Relaxed structures from a DFT study of a Si dangling bond (backed by three O) near the interface of SiO2 on Si(001)

They can include metastable forms and reference structures, such as a clean host or a free molecule. Learned potentials proposed many of the starting structures, and made any amorphous part.

A reaction's end (FH6O86Si166, net moment 1 μB), relaxed in r2SCAN:
259
Lattice="12.1738 0 0 0 12.1738 0 -0.3008 0.1299 29.8115" pbc="T T T"
O 0.977 8.328 0.002
O 5.978 6.07 0.102
Si 9.367 11.25 0.11
O 3.818 1.388 0.213
Si 2.471 8.952 0.407
Si 2.267 0.924 0.538
O 10.424 10.088 0.478
Si 4.49 5.552 0.641
Si 11.738 7.678 0.632
Si 7.122 10.566 0.627
Si 5.296 1.921 0.7
Si 11.914 3.909 0.73
Si 7.467 6.618 0.667
Si 9.567 3.284 0.892
O 9.886 0.303 1.015
Si 2.328 10.983 1.682
Si 3.526 7.34 1.826
Si 6.12 0.078 1.924
Si 1.121 2.434 1.948
Si 7.21 8.588 1.93
Si 10.914 9.431 1.923
Si 8.419 4.966 2.032
Si 12.109 5.868 1.982
Si 4.828 3.736 2.072
Si 9.667 1.395 2.219
Si 4.179 11.56 3.147
Si 5.332 8.009 3.242
Si 0.52 10.418 3.164
Si 2.924 3.14 3.315
Si 1.771 6.64 3.26
Si 9.045 9.092 3.33
Si 7.81 0.688 3.435
Si 11.587 1.783 3.449
Si 6.65 4.284 3.41
Si 10.253 5.555 3.385
Si 1.128 8.549 4.543
Si 3.549 1.22 4.563
Si 5.997 6.178 4.643
Si 4.755 9.803 4.63
Si 10.88 3.679 4.693
Si 2.368 4.917 4.724
Si 8.445 10.96 4.67
Si -0.045 12.11 4.723
Si 7.209 2.481 4.789
Si 9.655 7.342 4.76
Si 1.783 0.608 6.018
Si 5.334 1.834 6.021
Si 0.523 4.306 6.048
Si 4.205 5.528 6.04
Si 11.524 7.97 6.02
Si 2.932 9.155 5.973
Si 6.597 10.367 6.013
Si 10.263 11.556 6.047
Si 9.068 3.072 6.08
Si 7.804 6.735 6.061
Si 9.67 1.227 7.398
Si 1.144 2.454 7.369
Si 4.778 3.675 7.384
Si 8.43 4.902 7.415
Si -0.073 6.134 7.393
Si 3.567 7.352 7.38
Si 7.205 8.558 7.412
Si 10.879 9.754 7.419
Si 2.357 10.964 7.381
Si 5.986 12.193 7.38
Si 7.822 0.637 8.735
Si 11.495 1.855 8.743
Si 2.957 3.077 8.742
Si 4.171 11.571 8.748
Si 6.601 4.271 8.76
Si 10.27 5.521 8.752
Si 1.753 6.724 8.75
Si 5.387 7.936 8.771
Si 9.042 9.144 8.774
Si 0.53 10.391 8.758
Si -0.077 0.051 10.118
Si 3.56 1.243 10.094
Si 7.232 2.456 10.116
Si 10.896 3.689 10.107
Si 2.37 4.896 10.115
Si 5.984 6.089 10.137
Si 9.634 7.305 10.139
Si 1.12 8.546 10.096
Si 4.781 9.764 10.119
Si 8.433 10.996 10.103
Si 5.389 1.844 11.448
Si 2.945 9.134 11.447
Si 1.742 0.658 11.484
Si 9.062 3.098 11.468
Si 0.565 4.272 11.475
Si 4.166 5.489 11.527
Si 7.81 6.678 11.512
Si 11.476 7.925 11.463
Si 6.606 10.395 11.463
Si 10.257 11.625 11.459
Si 9.68 1.294 12.828
Si -0.04 6.096 12.812
Si 7.178 8.549 12.793
Si 10.827 9.767 12.773
Si 2.327 10.958 12.773
Si 5.995 12.223 12.831
Si 1.182 2.477 12.897
Si 4.8 3.628 12.859
Si 8.443 4.86 12.917
Si 3.528 7.344 12.859
Si 8.981 9.198 14.122
Si 0.495 10.323 14.098
Si 4.138 11.55 14.132
Si 7.828 0.746 14.166
Si 11.494 1.903 14.224
Si 10.349 5.507 14.19
Si 5.365 7.979 14.177
Si 3.041 2.996 14.3
Si 6.578 4.224 14.278
Si 1.732 6.683 14.25
Si 9.709 7.399 15.433
Si 8.364 11.064 15.445
Si -0.102 12.152 15.434
Si 5.976 6.159 15.493
Si 3.591 1.08 15.648
Si 10.921 3.715 15.65
Si 2.504 4.881 15.607
Si 1.041 8.531 15.556
Si 4.77 9.792 15.561
Si 7.153 2.396 15.749
Si 7.938 6.592 16.662
Si 10.275 11.434 16.733
Si 1.771 0.082 16.833
Si 2.824 9.327 16.814
Si 6.44 10.93 16.796
Si 8.887 3.555 16.903
Si 0.685 4.318 16.938
Si 11.238 8.451 16.887
Si 5.548 1.059 17.007
Si 4.309 5.559 17.015
O 8.291 5.067 17.145
O 10.735 9.952 17.256
O 2.252 10.768 17.399
O 0.425 5.771 17.626
H 4.802 4.327 17.703
H 10.032 0.141 17.906
O 7.837 7.626 17.919
O 3.067 8.392 18.146
O 1.285 0.733 18.247
O 1.036 3.317 18.183
O 6.88 10.159 18.19
O 9.218 3.098 18.442
O 11.308 7.818 18.385
Si 4.138 7.273 18.662
Si 7.016 8.672 18.83
Si 11.715 6.339 18.855
O 10.389 5.442 18.993
O 5.522 8.074 18.969
H 1.392 10.318 19.034
Si 1.591 2.086 19.065
Si 4.63 1.381 19.208
O 3.203 2.198 19.248
Si 9.665 4.142 19.612
F 0.923 9.899 19.73
O 4.379 12.042 19.8
O 3.719 6.64 20.103
O 5.635 2.171 20.205
O 0.424 6.359 20.185
O 7.823 8.812 20.219
O 8.399 4.653 20.447
O 0.793 1.984 20.468
O 10.751 3.401 20.514
O 6.061 5.724 20.819
Si 3.492 11.427 21.049
O 8.013 1.482 21.075
O 8.705 11.149 21.134
O 10.6 0.861 21.154
Si 11.539 2.191 21.201
H 1.749 8.753 21.223
Si 4.676 6.357 21.388
Si 6.569 2.047 21.523
Si 7.267 4.941 21.542
Si 8.115 9.699 21.543
Si 9.111 0.442 21.655
Si 0.547 6.955 21.678
O 4.214 10.131 21.697
O 1.752 8.013 21.844
O 11.29 7.615 22.045
O 6.748 3.527 22.147
O 3.362 0.392 22.199
O 5.044 7.709 22.185
O 3.996 5.249 22.346
O 6.717 9.819 22.333
O 9.194 9.038 22.527
O 5.88 1.081 22.639
O 0.829 5.694 22.646
Si 5.227 9.256 22.594
O 11.782 2.654 22.732
O 7.78 5.86 22.775
Si 4.358 1.15 23.22
O 3.921 2.696 23.193
O 9.97 4.58 23.202
Si 10.389 8.229 23.222
O 9.021 0.542 23.271
Si 3.884 4.242 23.604
Si 11.001 3.521 23.856
Si 8.956 5.656 23.867
O 9.739 7.042 24.124
Si 1.091 5.313 24.186
O 11.3 9.142 24.214
O 4.972 9.427 24.194
O 2.462 4.494 24.319
O 11.3 0.244 24.454
Si 9.849 0.942 24.591
O 4.259 0.448 24.683
O -0.091 4.341 24.733
O 5.054 4.518 24.697
O 10.099 2.529 24.756
O 1.153 6.673 25.038
O 1.705 12 24.954
O 4.803 7.055 25.142
O 8.386 5.106 25.268
Si 5.434 8.51 25.452
O 7.062 8.496 25.596
Si 0.226 12.162 25.597
Si 11.186 9.379 25.823
Si 3.093 12.28 25.757
O 9.069 0.449 25.895
Si 4.951 5.626 25.873
O 9.591 9.432 26.081
O -0.237 10.753 26.287
Si 1.122 7.382 26.486
O 2.264 8.529 26.512
O 0.319 1.321 26.558
O 11.866 8.14 26.636
Si 8.078 9.264 26.608
O 2.916 1.402 26.724
Si 7.752 5.073 26.745
O 3.311 11.012 26.731
O 3.682 5.259 26.783
O 6.287 5.755 26.762
O 7.46 10.751 26.81
O 4.825 8.983 26.882
O 7.454 3.552 27.185
Si 8.28 12.094 27.18
Si 3.329 9.486 27.259
Si 1.562 1.931 27.451
O 1.75 3.552 27.613
O 1.384 6.213 27.599
O 7.269 1.032 27.755
Si 2.475 5.01 27.817
O 8.742 5.868 27.759
O 8.18 8.468 28.01
Si 7.285 2.512 28.401
O 9.327 11.729 28.358
Si 8.745 7.151 28.785
O 3.029 9.391 28.85
O 1.277 1.211 28.878
H -0.159 4.278 29.133
O 5.894 2.609 29.242
H 6.034 10.48 29.195
O 8.563 2.79 29.346
O 3.154 5.152 29.285
O 10.273 7.422 29.321

A reaction's end (FH6O86Si166, net moment 1 μB), relaxed in r2SCAN:
259
Lattice="12.1738 0 0 0 12.1738 0 -0.3008 0.1299 29.8115" pbc="T T T"
O 0.975 8.327 0.002
O 5.979 6.07 0.102
Si 9.367 11.249 0.111
O 3.816 1.388 0.212
Si 2.47 8.949 0.408
Si 2.266 0.922 0.541
O 10.425 10.088 0.478
Si 4.491 5.551 0.64
Si 11.736 7.677 0.634
Si 7.122 10.566 0.628
Si 5.295 1.921 0.699
Si 11.914 3.909 0.731
Si 7.467 6.617 0.672
Si 9.566 3.283 0.893
O 9.885 0.304 1.012
Si 2.329 10.982 1.683
Si 3.525 7.339 1.826
Si 6.12 0.079 1.924
Si 1.121 2.434 1.948
Si 7.209 8.589 1.932
Si 10.914 9.431 1.924
Si 8.419 4.965 2.035
Si 12.109 5.868 1.984
Si 4.828 3.735 2.072
Si 9.667 1.394 2.219
Si 4.179 11.561 3.148
Si 5.331 8.01 3.242
Si 0.52 10.418 3.165
Si 2.924 3.141 3.316
Si 1.77 6.641 3.261
Si 9.045 9.094 3.331
Si 7.81 0.69 3.434
Si 11.587 1.784 3.45
Si 6.649 4.285 3.412
Si 10.253 5.556 3.387
Si 1.128 8.55 4.545
Si 3.549 1.221 4.564
Si 5.997 6.18 4.644
Si 4.756 9.805 4.631
Si 10.88 3.68 4.694
Si 2.368 4.918 4.724
Si 8.445 10.962 4.67
Si -0.045 12.111 4.724
Si 7.208 2.482 4.79
Si 9.656 7.344 4.761
Si 1.783 0.611 6.02
Si 5.334 1.836 6.023
Si 0.523 4.308 6.048
Si 4.205 5.531 6.041
Si 11.525 7.973 6.021
Si 2.933 9.158 5.975
Si 6.598 10.371 6.013
Si 10.264 11.559 6.048
Si 9.067 3.074 6.08
Si 7.804 6.738 6.061
Si 9.67 1.231 7.4
Si 1.144 2.457 7.37
Si 4.778 3.679 7.384
Si 8.43 4.905 7.415
Si -0.072 6.137 7.393
Si 3.568 7.356 7.381
Si 7.206 8.562 7.412
Si 10.88 9.758 7.42
Si 2.358 10.968 7.383
Si 5.987 12.197 7.381
Si 7.823 0.641 8.736
Si 11.495 1.859 8.746
Si 2.957 3.081 8.742
Si 6.6 4.275 8.761
Si 10.27 5.525 8.751
Si 1.753 6.729 8.75
Si 5.389 7.942 8.771
Si 9.043 9.148 8.775
Si 0.53 10.396 8.76
Si 4.172 11.575 8.751
Si -0.076 0.056 10.121
Si 3.56 1.249 10.095
Si 7.231 2.461 10.117
Si 10.896 3.695 10.108
Si 2.372 4.902 10.115
Si 5.986 6.096 10.136
Si 9.636 7.307 10.138
Si 1.122 8.551 10.096
Si 4.784 9.769 10.121
Si 8.434 11.001 10.104
Si 2.946 9.14 11.447
Si 1.744 0.664 11.486
Si 5.389 1.849 11.451
Si 9.061 3.106 11.469
Si 0.565 4.281 11.476
Si 4.168 5.498 11.525
Si 7.813 6.682 11.512
Si 11.476 7.93 11.461
Si 6.609 10.401 11.467
Si 10.256 11.631 11.461
Si 9.677 1.303 12.829
Si -0.037 6.106 12.815
Si 7.185 8.553 12.792
Si 10.828 9.77 12.772
Si 2.33 10.964 12.773
Si 5.993 12.228 12.835
Si 1.183 2.487 12.895
Si 4.805 3.641 12.856
Si 8.444 4.867 12.922
Si 3.529 7.35 12.86
Si 8.986 9.202 14.125
Si 0.496 10.329 14.094
Si 4.138 11.554 14.138
Si 7.826 0.754 14.171
Si 11.494 1.911 14.219
Si 10.352 5.517 14.193
Si 5.372 7.982 14.172
Si 3.045 3.017 14.292
Si 6.579 4.227 14.285
Si 1.732 6.7 14.257
Si 9.715 7.408 15.444
Si 8.364 11.07 15.445
Si -0.104 12.158 15.422
Si 5.976 6.165 15.493
Si 3.585 1.105 15.632
Si 10.925 3.722 15.647
Si 2.502 4.896 15.609
Si 1.047 8.552 15.565
Si 4.769 9.783 15.56
Si 7.155 2.401 15.764
Si 7.938 6.598 16.662
Si 10.275 11.447 16.728
Si 1.769 0.108 16.813
Si 2.824 9.356 16.833
Si 6.436 10.928 16.788
Si 8.897 3.567 16.906
Si 0.682 4.336 16.944
Si 11.246 8.47 16.893
Si 5.535 1.05 17.001
Si 4.304 5.583 17.018
O 8.302 5.078 17.155
O 10.728 9.966 17.262
O 2.322 10.829 17.331
O 0.406 5.794 17.617
H 4.789 4.354 17.719
H 10.029 0.16 17.897
O 7.829 7.634 17.918
O 1.254 0.777 18.205
O 1.034 3.364 18.212
O 3.054 8.425 18.174
O 6.876 10.169 18.191
O 9.254 3.122 18.444
O 11.343 7.859 18.405
Si 4.127 7.298 18.666
Si 7.011 8.681 18.828
Si 11.732 6.369 18.866
O 10.399 5.487 19.039
O 5.517 8.088 18.98
Si 1.578 2.1 19.055
Si 4.599 1.352 19.197
O 3.191 2.195 19.244
Si 9.682 4.164 19.622
O 4.296 12.019 19.796
O 3.717 6.652 20.107
O 5.616 2.119 20.2
O 0.469 6.4 20.181
O 7.825 8.817 20.215
H 11.49 10.119 20.295
O 0.792 1.982 20.466
O 10.765 3.421 20.526
O 8.402 4.645 20.453
F 2.082 10.924 20.633
O 6.061 5.718 20.81
O 10.593 0.872 21.145
O 8.003 1.474 21.073
O 8.71 11.149 21.131
Si 3.519 11.405 21.08
Si 11.542 2.196 21.201
Si 4.679 6.353 21.383
H 1.8 8.813 21.43
Si 6.554 2.028 21.514
Si 7.261 4.928 21.537
Si 8.124 9.698 21.538
Si 9.11 0.444 21.651
Si 0.563 6.954 21.691
O 4.228 10.111 21.699
O 1.778 7.99 21.927
O 11.306 7.625 22.039
O 6.724 3.514 22.128
O 3.346 0.364 22.207
O 5.061 7.698 22.187
O 3.996 5.243 22.338
O 6.73 9.817 22.337
O 9.204 9.035 22.519
O 5.865 1.064 22.634
O 0.816 5.675 22.642
Si 5.246 9.242 22.6
O 11.784 2.642 22.738
O 7.77 5.837 22.78
Si 4.345 1.14 23.218
O 3.907 2.685 23.176
O 9.968 4.567 23.202
Si 10.396 8.226 23.218
O 9.022 0.542 23.267
Si 3.88 4.233 23.592
Si 11.001 3.51 23.859
Si 8.955 5.645 23.864
O 9.742 7.032 24.106
Si 1.088 5.302 24.183
O 11.301 9.135 24.216
O 4.979 9.417 24.196
O 2.459 4.484 24.31
O 11.294 0.233 24.459
Si 9.846 0.934 24.593
O 4.249 0.444 24.681
O -0.093 4.332 24.737
O 5.05 4.503 24.687
O 10.099 2.521 24.761
O 1.152 6.664 25.032
O 1.699 11.99 24.957
O 4.804 7.043 25.137
O 8.395 5.105 25.271
Si 5.435 8.496 25.455
O 7.063 8.484 25.6
Si 0.221 12.153 25.601
Si 11.184 9.37 25.826
Si 3.087 12.271 25.759
O 9.06 0.441 25.892
Si 4.949 5.611 25.865
O 9.589 9.421 26.08
O -0.24 10.744 26.292
Si 1.122 7.372 26.481
O 2.263 8.521 26.507
O 0.316 1.313 26.561
O 11.865 8.129 26.634
Si 8.077 9.257 26.611
O 2.912 1.392 26.727
Si 7.753 5.066 26.746
O 3.314 11.001 26.727
O 3.68 5.245 26.775
O 6.285 5.74 26.755
O 7.457 10.743 26.811
O 4.822 8.969 26.882
O 7.459 3.543 27.182
Si 8.277 12.088 27.181
Si 3.328 9.476 27.258
Si 1.558 1.924 27.455
O 1.75 3.544 27.615
O 1.385 6.204 27.593
O 7.266 1.026 27.757
Si 2.477 5.001 27.815
O 8.737 5.864 27.764
O 8.179 8.463 28.013
Si 7.284 2.508 28.402
O 9.326 11.724 28.357
Si 8.744 7.147 28.79
O 3.026 9.385 28.848
O 1.273 1.205 28.881
H -0.16 4.279 29.134
O 5.892 2.608 29.24
H 6.034 10.48 29.196
O 8.561 2.789 29.347
O 3.158 5.15 29.281
O 10.273 7.419 29.322

A reaction's end (FH6O86Si166, net moment 1 μB), relaxed in r2SCAN:
259
Lattice="12.1738 0 0 0 12.1738 0 -0.3008 0.1299 29.8115" pbc="T T T"
O 0.975 8.328 0.002
O 5.982 6.071 0.104
Si 9.367 11.253 0.11
O 3.82 1.39 0.215
Si 2.47 8.953 0.403
Si 2.269 0.927 0.54
O 10.426 10.091 0.477
Si 4.492 5.555 0.641
Si 11.737 7.679 0.633
Si 7.123 10.568 0.629
Si 5.298 1.925 0.701
Si 11.917 3.91 0.733
Si 7.469 6.618 0.673
Si 9.568 3.286 0.894
O 9.886 0.307 1.013
Si 2.33 10.984 1.681
Si 3.527 7.343 1.825
Si 6.122 0.081 1.925
Si 7.212 8.591 1.933
Si 10.915 9.434 1.922
Si 1.123 2.435 1.951
Si 8.422 4.966 2.037
Si 12.11 5.87 1.984
Si 4.828 3.738 2.073
Si 9.669 1.396 2.219
Si 4.181 11.562 3.148
Si 5.333 8.011 3.242
Si 0.522 10.419 3.164
Si 2.925 3.142 3.318
Si 1.773 6.642 3.26
Si 9.048 9.095 3.331
Si 7.812 0.69 3.436
Si 6.65 4.285 3.413
Si 10.255 5.556 3.388
Si 11.588 1.784 3.451
Si 1.13 8.55 4.544
Si 3.551 1.221 4.565
Si 5.998 6.18 4.645
Si 4.758 9.805 4.631
Si 10.882 3.68 4.696
Si 2.37 4.919 4.725
Si 8.448 10.962 4.672
Si -0.043 12.11 4.724
Si 7.21 2.482 4.791
Si 9.658 7.344 4.761
Si 1.784 0.609 6.021
Si 5.337 1.835 6.024
Si 4.207 5.53 6.042
Si 11.527 7.972 6.022
Si 2.935 9.157 5.975
Si 6.6 10.369 6.014
Si 10.266 11.557 6.05
Si 9.069 3.073 6.082
Si 0.526 4.307 6.05
Si 7.806 6.737 6.062
Si 9.673 1.229 7.402
Si 1.146 2.455 7.372
Si 4.779 3.677 7.386
Si 8.432 4.903 7.417
Si -0.07 6.136 7.395
Si 3.57 7.354 7.382
Si 7.208 8.56 7.413
Si 10.882 9.756 7.422
Si 2.361 10.965 7.385
Si 5.989 12.195 7.383
Si 7.826 0.638 8.738
Si 11.497 1.857 8.748
Si 2.959 3.078 8.744
Si 6.603 4.272 8.762
Si 10.273 5.522 8.753
Si 1.755 6.726 8.752
Si 5.391 7.939 8.771
Si 9.045 9.144 8.776
Si 0.533 10.393 8.762
Si 4.175 11.572 8.752
Si -0.073 0.052 10.123
Si 3.563 1.245 10.097
Si 7.234 2.458 10.119
Si 10.898 3.692 10.112
Si 2.372 4.898 10.117
Si 5.988 6.093 10.137
Si 9.638 7.304 10.141
Si 1.124 8.548 10.099
Si 4.786 9.764 10.122
Si 8.436 10.996 10.106
Si 2.949 9.136 11.45
Si 1.747 0.659 11.489
Si 5.393 1.844 11.452
Si 9.063 3.102 11.473
Si 0.568 4.276 11.479
Si 4.17 5.494 11.526
Si 7.815 6.678 11.515
Si 11.479 7.924 11.465
Si 6.611 10.393 11.469
Si 10.26 11.623 11.461
Si 9.68 1.295 12.826
Si -0.035 6.099 12.82
Si 7.187 8.546 12.798
Si 10.831 9.764 12.777
Si 2.333 10.96 12.778
Si 5.995 12.22 12.835
Si 1.186 2.482 12.9
Si 4.807 3.636 12.855
Si 8.445 4.864 12.927
Si 3.531 7.346 12.862
Si 8.99 9.194 14.131
Si 0.499 10.322 14.099
Si 4.14 11.551 14.143
Si 7.83 0.743 14.165
Si 11.495 1.898 14.219
Si 10.355 5.507 14.198
Si 5.371 7.977 14.178
Si 3.053 3.008 14.295
Si 6.576 4.224 14.288
Si 1.736 6.694 14.261
Si 8.369 11.063 15.446
Si -0.1 12.15 15.429
Si 5.973 6.162 15.505
Si 9.718 7.397 15.451
Si 3.592 1.1 15.641
Si 10.922 3.704 15.648
Si 2.508 4.888 15.611
Si 1.05 8.544 15.571
Si 4.774 9.781 15.564
Si 7.148 2.386 15.751
Si 7.941 6.584 16.667
Si 10.28 11.436 16.735
Si 1.774 0.104 16.82
Si 2.828 9.354 16.833
Si 6.442 10.926 16.791
Si 8.884 3.543 16.895
Si 0.687 4.313 16.933
Si 11.25 8.461 16.902
Si 5.543 1.05 17.011
Si 4.303 5.569 17.036
O 8.284 5.053 17.139
O 10.731 9.955 17.275
O 2.32 10.822 17.337
O 0.401 5.777 17.596
H 4.795 4.346 17.74
H 10.034 0.151 17.902
O 7.844 7.61 17.934
O 1.258 0.769 18.214
O 1.05 3.355 18.206
O 3.061 8.422 18.178
O 6.894 10.153 18.183
O 9.219 3.087 18.436
O 11.349 7.836 18.412
Si 4.14 7.304 18.671
Si 11.695 6.325 18.831
Si 7.029 8.672 18.83
O 10.355 5.453 18.962
O 5.534 8.076 18.981
Si 1.591 2.094 19.06
Si 4.621 1.354 19.215
O 3.203 2.187 19.245
Si 9.661 4.139 19.596
O 4.375 12.024 19.812
O 5.628 2.165 20.199
O 0.385 6.273 20.181
O 3.704 6.739 20.163
O 7.83 8.813 20.223
O 8.398 4.645 20.439
O 0.793 1.993 20.465
O 10.764 3.424 20.5
O 6.063 5.727 20.802
Si 3.439 11.395 21.039
O 10.591 0.881 21.138
O 8.008 1.489 21.076
H 2.425 7.83 21.062
O 8.713 11.157 21.115
Si 11.54 2.203 21.192
Si 4.71 6.369 21.411
Si 6.557 2.042 21.517
Si 7.268 4.933 21.532
Si 8.124 9.712 21.537
Si 9.111 0.45 21.646
Si 0.503 6.886 21.659
O 1.708 7.99 21.695
O 4.215 10.11 21.683
O 6.733 3.529 22.137
O 11.331 7.652 22.07
O 3.357 0.379 22.183
O 5.07 7.714 22.215
H 1.509 9.501 22.159
O 3.998 5.262 22.345
O 6.732 9.835 22.336
F 1.421 10.416 22.415
O 9.21 9.049 22.514
O 5.873 1.082 22.638
Si 5.24 9.279 22.599
O 11.773 2.66 22.727
O 0.79 5.652 22.65
O 7.776 5.856 22.764
Si 4.342 1.141 23.2
O 3.913 2.696 23.169
O 9.972 4.588 23.203
Si 10.391 8.247 23.235
O 9.023 0.53 23.262
Si 3.881 4.236 23.595
Si 10.991 3.515 23.856
Si 8.95 5.66 23.862
O 9.733 7.048 24.109
Si 1.077 5.294 24.197
O 11.294 9.148 24.233
O 4.984 9.441 24.199
O 2.458 4.492 24.307
O 11.292 0.249 24.464
Si 9.839 0.936 24.588
O 4.25 0.46 24.675
O 10.076 2.528 24.745
O -0.1 4.322 24.749
O 5.049 4.518 24.688
O 1.139 6.668 25.028
O 1.7 12.014 24.966
O 4.809 7.058 25.13
O 8.381 5.115 25.263
Si 5.439 8.513 25.452
O 7.067 8.495 25.6
Si 0.224 12.17 25.601
Si 3.092 0.111 25.754
Si 11.185 9.389 25.841
O 9.052 0.447 25.889
Si 4.949 5.628 25.864
O 9.591 9.435 26.1
O -0.24 10.763 26.301
Si 1.123 7.382 26.479
O 2.269 8.524 26.494
O 0.315 1.331 26.564
O 11.871 8.145 26.642
Si 8.075 9.267 26.619
O 2.919 1.401 26.733
Si 7.749 5.077 26.744
O 3.318 11.01 26.721
O 3.676 5.265 26.77
O 6.282 5.753 26.757
O 7.452 10.751 26.818
O 4.825 8.976 26.882
O 7.456 3.555 27.183
Si 3.329 9.486 27.25
Si 8.273 12.096 27.181
Si 1.563 1.933 27.453
O 1.754 3.555 27.612
O 1.384 6.213 27.59
O 7.266 1.036 27.758
Si 2.478 5.012 27.814
O 8.738 5.875 27.755
O 8.172 8.47 28.02
Si 7.285 2.517 28.403
O 9.324 11.732 28.356
Si 8.743 7.151 28.789
O 3.02 9.388 28.839
O 1.276 1.216 28.882
H -0.156 4.279 29.135
O 5.894 2.616 29.244
H 6.033 10.481 29.198
O 8.564 2.796 29.346
O 3.161 5.159 29.278
O 10.273 7.423 29.32
